Calculated properties

cubic Pd3In in #221, Sb(In), 1 in 8
functional: LDA (VWN)
DOS within ~0.4 eV of EF: 0.726 states/eV per atom

tetragonal In4PAsSb2 in #115, neutral In(Sb), 32-atom cell
functional: PBEsol+D3(BJ)
theoretical E_gap (HOMO-LUMO): 0.000 eV

BaRu2O6 in P-31m, (11-20) surface, 5.3 Å film
functional: DFT-HSE06
remark: doubtful: this k-mesh is coarse for a metal
ionisation energy: 5.75 eV

rhombohedral Co2MoSi3 in #160, (11-20) facet, 7.6 Å film
functional: DFT-PBEsol
surface formation energy: 2.40 J/m²

tetragonal ThCo9Si2 in #141, Fe(Co) (10-fold site), 1 in 18
functional: DFT-PBEsol
DOS within ~0.4 eV of EF: 1.239 states/eV per atom
spin polarization P close to the Fermi level: -34.82 %
total spin moment per cell: 16.5 Bohr magnetons
highest spin magnetic moment among all atomic sites: 1.981 Bohr magnetons

hexagonal Sr2NiCuP2 in #187, (11-20) facet, 9.9 Å film
functional: DFT-r2SCAN
theoretical band gap Eg: 0.00 eV

trigonal SrMg5P4 in #164
functional: MACE-MPA-0 (machine-learned potential)
modulus of rigidity (Hill average): 24.57 GPa
modulus of elasticity (Hill average): 64.94 GPa
C11: 102.7 GPa
C12: 57.79 GPa
C13: 32.13 GPa
C33: 99.65 GPa

LN-type ZnTiO3, In(Zn), 1 in 8
functional: r2SCAN+rVV10
total spin moment per cell: 1 Bohr magnetons
highest spin magnetic moment among all atomic sites: 0.128 Bohr magnetons

rhombohedral GeBi2S2Te2 in #160, 2D form, 2 layers
functional: DFT-r2SCAN
theoretical band gap Eg: 0.00 eV

FeZrBr6 in C2/m, In substituting for Fe, 1 in 4
functional: r2SCAN+rVV10
remark: doubtful: it includes the strain energy of another functional's geometry
substitution energy: 0.09 eV

tetragonal CsO4Br in #141, (001) facet, 14.8 Å film
functional: DFT-r2SCAN
conduction band minimum below the vacuum level: 3.35 eV

LiCrGe2O6 in C2/c, (001) surface, 5.1 Å film
functional: r2SCAN+rVV10
ionisation energy: 6.22 eV